Simulation summary

| formula | symmetry | theory | Voigt–Reuss–Hill shear modulus [GPa] | E_VRH [GPa] | maximum zone-centre phonon frequency ω_max of the modelled cell [1/cm] | ν_H | longitudinal sound speed in the polycrystalline material [km/s] | polycrystalline transverse sound velocity [km/s] |
|---|---|---|---|---|---|---|---|---|
| RbK₂AuO | P4/mmm | PW91 | 10.96 | 27.28 | 211.8 | 0.245 | 2.858 | 1.661 |